Calculated properties

At the DFT-PBEsol level, NaBiS2 [Cmmm] (remark: doubtful: it includes the strain energy of another functional's geometry) shows an energy relative to the Fdd2 order of -26.61 meV/atom.